Calculated properties

Formula; Case; Theory; Remark; Mean Bader charge (added N bonded to 6 Ag, with at least one of those over 0.6 Å above it) [e]; Mean N-Ag bond length (added N bonded to 6 Ag, with at least one of those over 0.6 Å above it) [Å]
Ag(111) slab, initially bare, with N surface coverage of 6.9 atoms per square nanometre; 0.86 nm^2 surface supercell; r2SCAN+rVV10; a rebuilt layer, which a real surface needn't reach; -1.08; 2.162